W(110) with one threefold-site O atom per two top-layer W atoms (2×1 periodicity), surface W atom (bonded to H, O and 10 W, and to S of the adsorbate; 1.1 Å below the adsorbate-free surface's top heavy atom) beside the adsorbed product of the step H2S → SH* + H* (H2S dissociates at a bond to H), adsorbed at an areal density of 0.88/nm²; PBEsol ΔSCF on r²SCAN+rVV10 geometries (remark: its lab check passed, but had no case like this; the product may have lower forms); W 4f7/2 core-level binding energy (CLBE, Fermi-level reference, aligned to one measured peak) 31.67 eV; W 4f7/2 relative binding energy (substrate line set to zero) 0.28 eV
PtAl2 (Fm-3m), Co on Pt's site, rich limits set by the pure elements or spontaneous vacancies, ignoring other compounds; r²SCAN (remark: not checked against measurements); solution energy of Co under Pt-rich conditions, relative to bulk Co 2.37 eV; solution energy of Co under Al-rich conditions, relative to bulk Co -0.53 eV
hydroxylated monoclinic HfO2(-111), with 2.3 terminal OH and 2.3 bridging OH per nm², surface O atom (bonded to 3 Hf, and to Hf of the adsorbate; 1.1 Å below the adsorbate-free surface's top heavy atom) beside the adsorbed product of the step O-Hf(C5H5)(NMe2)2* + O → O-Hf(C5H5)(NMe2)(NMeCH2)* + OH (earlier: HfCp(NMe2)3 binds at O-H and loses NMe2 as HNMe2), coverage 0.76 per nm²; PBEsol ΔSCF on r²SCAN+rVV10 geometries (remark: its lab check passed, but had no case like this; the product may have lower forms); O 1s binding energy (referenced to the vacuum level of the adsorbate-free surface, calibrated to one measured line) 535.23 eV; O 1s relative binding energy (substrate line set to zero) -0.12 eV
the reaction SiHBr2* → SiHBr* + Br* on Si-terminated hexagonal MoSi2(10-11); harmonic transition-state theory on rev-vdW-DF2 (remark: this method missed its lab check on barriers; the surface itself rearranges; the path may not begin at the reactant's pose); 300 °C reverse rate constant per site at unit coverages, log10(k/s⁻¹) 6.1
Si0.5Ge0.5(100)-2×1 capped with one Cl per dimer atom, etch step Cl(g) → Cl (on its neighbour Si), with none of the surface's bonds parted (the first reaction of Cl• near the Si-Si back bond of (*GeCl)(*Si)2SiCl), near the site: one Si atom starts bonded to Si at 2.35, Ge at 2.38, Ge at 2.40, Ge at 2.40 Å, 1.22 nm² cell; r²SCAN+rVV10 (remark: not checked against measurements; one random arrangement of the alloy; without the halogen atom's spin-orbit coupling); ΔE_ads before reaction (negative if bound) -0.32 eV
a shorted capacitor of wurtzite Al0.67Sc0.33N (0001) between Al(111) electrodes, 8 cation planes thick, ordered alloy with zigzag chains of the rarer cation, fcc Al strained to fit the film, abrupt single-domain model, polarized from bottom to top, with one N vacancy in the outermost layer at the top interface, one per 55 Å², neutral cell; r²SCAN+rVV10 (remark: not checked against measurements; an electrode reconstructed); distance of the closest scandium atom from the vacancy site in the optimised geometry 2.15 angstrom; distance of the closest aluminum atom from the vacancy site in the optimised geometry 1.93 angstrom
single W adatom on Cu(100) with 0.25 ML Ag substituted into the top layer; PBEsol (remark: not checked against measurements; the adatom is metastable, as it's lower once it enters or rearranges the surface; the added element's arrangement is assumed); lowest hopping diffusion barrier 0.784 eV; activation energy for adatom exchange with a surface atom 0.335 eV
an extra Mn atom in organosilicate glass (SiCOH) with two methyl groups to three Si, mean over cells' lowest sites; r²SCAN+rVV10 on r²SCAN geometries (remark: not checked against measurements; the glass is a bond-switching model); E(2+/1+) - E_VBM 2.85 eV; E(1+/0) - E_VBM 3.11 eV
amorphous InGaZnO4 of low density (5.24 g/cm³), O atom (neighbours Ga at 2.05 Å (which has 5 O), In at 2.16 Å (5 O), In at 2.21 Å (4 O), In at 2.23 Å (5 O); 2.44 Å from the defect) at an O vacancy (charge 0; the missing O was bonded to 2 In and 1 Ga; nearest metals In at 2.4 Å, In at 2.5 Å, Ga at 3.1 Å, Ga at 3.4 Å and In at 3.5 Å); LAK with a full core hole on r²SCAN geometries (remark: such values missed their lab check; a learned potential made the glass); O K-edge XANES onset shift (same atom, with defect minus without) -0.29 eV; defect-induced shift of the same atom's O K-edge absorption centroid -0.08 eV
NH3 on EtCp-precovered Ru(10-15) (1.8 EtCp/nm²), lateral cell area: 1.69 nm²; optB88-vdW//rev-vdW-DF2 (remark: the same calculation in rev-vdW-DF2 missed its lab check on clean surfaces; the clean surface's cell may differ in width); shift in adsorption energy vs. the clean surface (positive if weaker) 0.31 eV
wurtzite AlN (P63mc), interstitial C, charge +2; r²SCAN + T-matrix (remark: not checked against measurements; the defect's scattering is probably a little low; a charged defect's resonance can depend on the cell's size); lowest phonon scattering resonance frequency (sharp or broad) from phase-shift analysis 3.8 THz
antipolar Pbca ZrO2 co-doped with 6.25% Y on the cation sublattice and 3.12% Cl on the anion sublattice, σ = 0, single SQS configuration, Zr30Y2O62Cl2; LDA (remark: not checked against measurements); energy relative to the polar o-phase (Pca2_1) -16.3 meV per formula unit
encounter complex in the gas-phase protolytic reaction of Hf(OH)2F2 with H2O yielding Hf(OH)3F and HF, total electron spin 0; r²SCAN-D4//ωB97X-D3(BJ) (remark: not checked against measurements); enthalpy at 298 K with respect to the infinitely separated reactants -63.6 kJ mol⁻¹
bare (110)-oriented Mo, band of the C-O stretch of O bonded to C and two Mo (the 3rd highest in wavenumber of 3 such; one mode per cell) at the reacting site after the step Ru(dmbd)(CO)3 → Ru(dmbd)(CO)2* + CO* (dmbd = 2,3-dimethylbutadiene), A_cell = 1.1 nm²; PBEsol (remark: such values missed their lab check in r2SCAN+rVV10; the product may have lower forms); harmonic frequency 1097 cm^-1
gaseous SiF(NH2), name: amidofluorosilicon; binary-encounter-Bethe (BEB) theory on Hartree-Fock orbitals with an ωB97M-V threshold (remark: this method missed its lab check); maximum total electron-impact ionization cross section 6.28 Å²
SiH3CH3/PtSi(011) (b < a < c setting, Si-terminated) with 5.1 F/nm² preadsorbed, lateral cell area: 1.58 nm²; rev-vdW-DF2 (remark: this method missed its lab check on clean surfaces; it may split as it lands; it binds differently on the clean surface); shift in adsorption energy vs. the clean surface (positive if weaker) -0.10 eV
bulk GaAs (F-43m) in which 1.56% of the gallium sites are occupied by yttrium (impurity density 3.4×10²⁰ cm⁻³), neutral dopants in a periodic supercell, undoped r2SCAN lattice parameters, without SOC; r²SCAN (remark: not checked against measurements); average energy of the resonant Y d level in the conduction band (VBM = 0) 2.22 eV; minimum energy E_min of the Y d-derived band in the CB (vs. VBM) 2.09 eV; top of the Y-derived d level resonant in the conduction band, referenced to E_v 2.38 eV; Y d-level occupancy (level in the CB) 0.0 %; Y site-projected character of the CB-resonant Y d state 33 %
gas-phase dissociative electron attachment e⁻ + NbCl4(OSiMe3) → NbCl3(OSiMe3) + Cl⁻; ωB97M-V//ωB97X-D3(BJ) (remark: not checked against measurements); minimum energy thermochemically required for the reaction at 0 K -0.52 eV
Co(CO)3(NO)* → Co(CO)3* + NO* on Si-terminated CoSi2(111) with 5.4 CH3 nm⁻² preadsorbed, lateral cell area: 1.12 nm²; harmonic transition-state theory on optB88-vdW//rev-vdW-DF2 (remark: the same calculation in rev-vdW-DF2 missed its lab check on clean surfaces' barriers; the surface itself rearranges; any barrier to entering the layer is left out; may be too fast, as any rise to the separated fragments isn't counted); log₁₀ of the reaction probability per gas-surface collision at 300 °C, without blocking by the layer -0.2
amorphous InGaZnO_x (In/Ga/Zn molar ratio 1/2/1), O atom (bonded to 1 In, 2 Ga and 1 Zn; 3.36 Å from the defect) at an O vacancy holding one H (charge -1; as H on metal; the missing O was bonded to 1 In and 2 Zn; nearest metals Zn at 1.7 Å, Zn at 1.9 Å, In at 2.3 Å, Ga at 3.3 Å and Ga at 3.7 Å); HSE06 on r²SCAN geometries (remark: such values missed their lab check; a learned potential made the glass; metals trap two of the electrons, and in HSE06 such forms are almost never as stable as charge +1); ¹⁷O C_Q 2.32 MHz
reaction CoCp2(g) + 20/3 O3(g) → Co(s) + 10 CO2(g) + 5 H2(g); rev-vdW-DF2 (remark: this method missed its lab check, putting depositions too far uphill); electronic reaction energy ΔE_r -49.80 eV; Gibbs reaction energy at 200 °C, all gases at 1 bar each -54.58 eV; Gibbs reaction energy at 300 °C, all gases at 1 bar each -55.47 eV; Gibbs reaction energy at 400 °C, all gases at 1 bar each -56.37 eV
titanium disilicide (Fddd, #70), freestanding (010) thin film (t = 1.24 nm), ordered hydrogen adatoms on the upper surface at 4.9 per nm², 18 atomic planes, both surfaces ending in silicon and cut 0.72 Å above the nearest underlying titanium plane, axes a, b, c in order of increasing length; PBEsol on rescaled r²SCAN geometries (remark: this method missed its lab check on elements' work functions); work function Φ averaged over both faces 4.51 eV
reaction Rh(Me-amd)(CO)2* → Rh(CO)2* + Me-amd* on Rh(111) precovered with 5.1 C2H5 per nm², 1.57 nm² cell, Me-amd: N,N'-dimethylacetamidinate; harmonic transition-state theory on rev-vdW-DF2 (remark: this method missed its lab check on clean surfaces' barriers; any barrier to entering the layer is left out; no saddle, and the path may rise further; may be too fast, as any rise to the separated fragments isn't counted); log₁₀ of the reaction probability per gas-surface collision at 300 °C, without blocking by the layer -7.9
InGaZnO4 (R3m) containing 1.4×10²¹ cm⁻³ of Sb_Zn defects (11.1% of Zn sites), periodically doped crystal, Ga and Zn segregated by layer, neutral dopants in a C_s configuration, cell held at the pristine r2SCAN size and shape, no spin-orbit interaction; TASK on r²SCAN geometries (remark: the same calculation in HSE06 missed its lab check; another form is close in energy, and other methods may prefer it); calculated ΔE_g on doping (host-like band edges) 0.514 eV